Computed values

compound; system; method; remark; result
hydroxylated monoclinic ZrO2(-111), with 4.5 bridging OH per nm²; "Zr atom (in C6H18N3Zr; bonded to 3 N, and to 2 O of the surface) of the adsorbed product of the step O-H* + Zr(NMe2)4 → O-Zr(NMe2)3* + HNMe2, coverage 0.75 per nm²"; r2SCAN ΔSCF on r2SCAN+rVV10 geometries; "its lab check passed, but had no case like this; the product may have lower forms; less sure for a transition metal in a compound"; "core-level Zr 3d5/2 binding-energy shift (relative to the substrate's own line) -0.85 eV; initial-state part of the Zr 3d5/2 shift (relative to the substrate's own line) -0.84 eV; final-state (screening) part of the Zr 3d5/2 shift (relative to the substrate's own line) -0.01 eV"
amorphous SiO2 with 4.1 OH per nm²; "Zr atom (in ClZr; bonded to Cl, and to 3 O of the surface) of the adsorbed product of the step O-H* + (O)2ZrCl2* → (O)3ZrCl* + HCl (earlier: ZrCl4 binds at O-H and loses Cl as HCl, then the grafted group loses Cl as HCl to another O-H), coverage 0.69 per nm²"; r2SCAN ΔSCF on r2SCAN+rVV10 geometries; "not checked against measurements; one small patch, and a learned potential made the glass; the surface is metastable, as it has a lower form; the product may have lower forms; less sure for a transition metal in a compound"; "core-level Zr 3d5/2 binding-energy shift (relative to Zr bonded to 4 Cl in gaseous ZrCl4) -0.85 eV; initial-state part of the Zr 3d5/2 shift (relative to Zr bonded to 4 Cl in gaseous ZrCl4) -0.54 eV; final-state (screening) part of the Zr 3d5/2 shift (relative to Zr bonded to 4 Cl in gaseous ZrCl4) -0.31 eV"